r2SCAN gives cubic SrPd3O4 in Pm-3n, cubic a mean phonon frequency (Sr) of 166 cm-1, a mean phonon frequency (Pd) of 191 cm-1 and a mean phonon frequency (O) of 444 cm-1. r²SCAN+rVV10 and r²SCAN gives monoclinic HfTiS6 in Pm, monoclinic an elastic constant (C46) of 1.0 GPa. r2SCAN predicts that tetragonal CaAg2O4 in I4_1/a, tetragonal has a mean longitudinal polar phonon of 48 meV. r²SCAN+rVV10 predicts that KTbS2 in R-3m has a rms displacement along one axis at 0 K (K) of 0.059 Å, a rms displacement along one axis at 0 K (Tb) of 0.035 Å and a rms displacement along one axis at 0 K (S) of 0.051 Å. HSE06 with spin–orbit coupling gives CB electrons in orthorhombic TlPbI3 in Cmcm, orthorhombic a highest power factor over relaxation time (with a coefficient of at least 100 microvolt per K, 300 K) of 2.4 ×10¹⁰ W/(m K² s), a highest power factor over relaxation time (with a coefficient of at least 100 microvolt per K, 600 K) of 6.4 ×10¹⁰ W/(m K² s) and a highest power factor over relaxation time (with a coefficient of at least 100 microvolt per K, 900 K) of 18 ×10¹⁰ W/(m K² s). r2SCAN predicts that Mg2Cu3Si in P63/mmc has an electron phonon coupling lambda of 0.20, a three lowest branches share of lambda of 10 %, a superconducting temperature of 0.00 K, a superconducting temperature anisotropic of 0.00 K, a Sommerfeld coefficient with phonon enhancement of 3.6 mJ/(K² mol of formula units) and a states of both spins at Fermi level of 0.21 per eV per atom. r²SCAN with spin–orbit coupling gives monoclinic Na5GaGe2 in P2_1/m, monoclinic (remark: The undoped crystal's own electrons and holes change the coefficient by 10 μV/K or more up to 10¹⁹ per cm³ at 600 K and up to 10²⁰ at 900 K, and the second set's often at heavier doping and lower temperature too. Those values, of which some even have their sign reversed, hang on the gap, and on giving electrons and holes the same relaxation time. r2SCAN usually makes a gap too narrow. HSE06 gives these bands a gap of 0.38 eV) a undoped conductivity over relaxation time (300 K) of 0.00070 ×10¹⁸ per Ω m s, a undoped conductivity over relaxation time (600 K) of 0.11 ×10¹⁸ per Ω m s and a undoped conductivity over relaxation time (900 K) of 0.72 ×10¹⁸ per Ω m s. r2SCAN gives tetragonal Sr4MgFe2O6S2 in P-4m2, tetragonal (evaluated at temperature T = 300 K) a median free path (heat carriers) of 24 nm, a median speed (heat carriers) of 2.7 km/s and a median lifetime (heat carriers) of 8.4 ps. r2SCAN gives cubic Rb2PtH6 in Fm-3m, cubic a vibrational free energy (50 K) of 143 meV/atom, a vibrational free energy (100 K) of 140 meV/atom, a vibrational free energy (200 K) of 127 meV/atom, a vibrational free energy (298 K) of 108 meV/atom, a vibrational free energy (600 K) of 27 meV/atom and a vibrational free energy (1000 K) of -124 meV/atom. r²SCAN with spin–orbit coupling gives CB electrons in cubic BaSrZrSnO6 in F-43m, cubic a highest power factor over relaxation time (with a coefficient of at least 100 microvolt per K, 300 K) of 15 ×10¹⁰ W/(m K² s). r²SCAN+U gives Ni2O(SO4) in C2/m (at 300 K) a lattice thermal conductivity within one 100 nm grain (a) of 1.4 W/(m K), a lattice thermal conductivity within one 100 nm grain (b) of 2.0 W/(m K) and a lattice thermal conductivity within one 100 nm grain (c) of 0.97 W/(m K). r2SCAN gives monoclinic Ga7BN8 in Cm, monoclinic (remark: signs depend on the cell's orientation) a piezoelectric stress coefficient (e31) of -0.01 C/m², a piezoelectric stress coefficient (e32) of 0.40 C/m², a piezoelectric stress coefficient (e33) of -0.35 C/m² and a piezoelectric stress coefficient (e35) of 0.12 C/m².